{"formula": "WMoRu3Ag3", "sg": "Amm2", "case": "on the lattice of WMoRu3Ir3", "xc": "r2SCAN", "intrinsic resistivity at 300 K [uOhm cm]": 34.9}
{"formula": "Ba2RuRhGe2", "sg": "P-4m2", "case": "+1% uniaxial strain along [100]", "xc": "PBEsol", "volume [A^3/atom]": 25.5}
{"formula": "In2CdSiO6", "sg": "R3", "xc": "HSE06+BSE", "BSE refractive index at 589 nm": 2.095}
{"formula": "ZnRh3", "sg": "Pmmm", "xc": "HISS", "density of states within about 0.2 eV of the Fermi energy [states/eV per atom]": 0.578, "Fermi velocity averaged over the Fermi surface [10⁵ m/s]": 4.548}
{"formula": "HgZn2AgMg2", "sg": "C2/m", "case": "+2.25% biaxial strain in the (001) plane", "xc": "WC", "softest optical mode frequency at q = 0 (negative if unstable) [cm⁻¹]": 19.90}
{"formula": "Nb2Ba2Se2OF2", "sg": "I4/mmm", "xc": "PBEsol", "elastic constant C44 [GPa]": 44.39, "ν_H": 0.280, "polycrystalline P-wave velocity [km/s]": 4.662, "polycrystalline transverse sound velocity [km/s]": 2.579, "elastic Debye temperature θ_D [K]": 320.9}
{"formula": "ordered In0.75Ga0.25P0.75Sb0.25", "sg": "R3m", "xc": "PBEsol", "formation energy [eV/atom]": -0.19}
{"formula": "Sc2InN", "sg": "C2/m", "xc": "HISS", "volume [A^3/atom]": 16.9}